Crystal, Space group, System, Method, Result
Ti₄Ta₂C₅, No. 12, "(001) facet, outermost layer half a plane of C, subsurface Ti₂Ta", DFT-r2SCAN, outward relaxation of surface C atoms relative to the slab center -0.19 Å
Tb₂FeGa₈, No. 123, "(101) facet, outermost layer half a plane of Ga, subsurface Ga and Tb", DFT-r2SCAN, outward relaxation of surface Ga atoms relative to the slab center -0.18 Å
Ru2TiSi, Fm-3m, "(100) surface, ending in half a plane of Ru over TiSi", DFT-r2SCAN, outward relaxation of surface Ru atoms relative to the slab center -0.23 Å
Ba3Al2Si2, Immm, "(011) surface, ending in half a plane of Ba over Ba and Si", DFT-r2SCAN, outward relaxation of surface Ba atoms relative to the slab center -0.19 Å
Rb₂AgAsS₄, No. 2, "(001) facet, outermost layer Ag, subsurface 2 S", r²SCAN+rVV10, outward relaxation of surface Ag atoms relative to the slab center -0.93 Å
Sr₂GaWO₆, No. 14, "(100) facet, outermost layer half a plane of Ga, subsurface O", r²SCAN+U, outward relaxation of surface Ga atoms relative to the slab center 0.04 Å
Cu₂Al₃, No. 164, "(10-10) facet, outermost layer half a plane of Al, subsurface CuAl", DFT-r2SCAN, outward relaxation of surface Al atoms relative to the slab center -0.03 Å
LaIr₂B₂C, No. 139, "(112) facet, outermost layer B, subsurface LaIr₂C", DFT-r2SCAN, outward relaxation of surface B atoms relative to the slab center -0.40 Å
CsSbO2, C2/c, "(11-1) surface, ending in O over Sb", DFT-r2SCAN, outward relaxation of surface O atoms relative to the slab center -0.51 Å
epsilon-diiron nitride, -, "(0001) facet, outermost layer half a plane of N, subsurface 3 Fe", DFT-r2SCAN, outward relaxation of surface N atoms relative to the slab center -0.27 Å
Sr₂MgH₆, No. 164, "(01-11) facet, outermost layer 2 H, subsurface H", DFT-r2SCAN, outward relaxation of surface H atoms relative to the slab center -0.14 Å
L12 ScIr₃, No. 221, "(111) facet, outermost layer ScIr₃, subsurface ScIr₃", DFT-r2SCAN, outward relaxation of surface Sc atoms relative to the slab center 0.06 Å; outward relaxation of surface Ir atoms relative to the slab center -0.09 Å